{"compound": "HfSeTe", "space_group": "P3m1", "system": "isolated sheet, 5-layer", "method": "PW91", "remark": "doubtful", "work function [eV]": 4.91}
{"compound": "ScSi4V", "system": "film, in (110) orientation,, roughly 8 angstroms thick, using the ordered phase's crystallographic axes, outermost scandium atoms replaced by lanthanum", "method": "DFT-r2SCAN", "remark": "doubtful: the cells may differ in a second way, such as a distortion that only some of them made, so their differences needn't come from the stated change", "work function [eV]": 3.29}
{"compound": "(0001) hexagonal close-packed zirconium surface", "system": "thickness t = 12.9 Å", "method": "DFT-PBE", "work function [eV]": 4.22, "experimental value": "Zr (P63/mmc): work function = 4.21 eV (polycrystal, thermionic)"}
{"compound": "STe3TiW", "system": "isolated sheet", "method": "revPBE", "remark": "doubtful", "work function [eV]": 4.70}
{"compound": "(110) N2TaTi2W surface", "space_group": "P4mm", "system": "thickness t = 6.5 Å", "method": "DFT-PBE", "work function [eV]": 3.68}
{"compound": "Ni3Pt2", "system": "film, in (100) orientation,, film thickness ~8 Å, {211}-oriented with respect to the parent cubic axes, Au in place of the outermost Pt", "method": "DFT (LDA)", "work function [eV]": 5.29}
{"compound": "(001) AuCuSn surface", "space_group": "I4/mmm", "system": "thickness t = 6.5 Å", "method": "DFT-PBE", "work function [eV]": 4.39}
{"compound": "Cu2InAl3", "space_group": "Fmm2", "system": "(110) surface, 8.6 Å film", "method": "DFT-PBEsol", "work function [eV]": 4.28}
{"compound": "(001) FeMoSi2 surface", "space_group": "P21", "system": "thickness t = 14.0 Å", "method": "DFT-PBEsol", "work function [eV]": 3.93}
{"compound": "zinc thioaluminate (ZnAl2S4)", "space_group": "R3m", "system": "isolated sheet, 2-layer", "method": "PBE+D3(BJ)", "remark": "doubtful", "work function [eV]": 3.04}
{"compound": "(100) N2NbTa surface", "space_group": "Imm2", "system": "thickness t = 5.9 Å", "method": "DFT-PBE", "work function [eV]": 4.20}
{"compound": "(010) Al2Ba3Si2 surface", "space_group": "Immm", "system": "thickness t = 5.0 Å", "method": "DFT-r2SCAN", "work function [eV]": 2.23}
{"compound": "CoNiSi4", "space_group": "C2/m", "system": "(100) surface, 6.2 Å film", "method": "DFT-PBE", "work function [eV]": 4.98}
{"compound": "HfSe4Ti", "space_group": "C2/m", "system": "isolated sheet, 2-layer", "method": "PBE+D3(BJ)", "work function [eV]": 5.29}
{"compound": "(110) CsCl-type AgCd surface", "system": "thickness t = 7.0 Å", "method": "DFT-PBEsol", "remark": "doubtful", "work function [eV]": 4.43}
{"compound": "LiNiOS", "space_group": "R3m", "system": "(11-20) surface, 9.1 Å film", "method": "DFT-PBEsol", "work function [eV]": 4.55}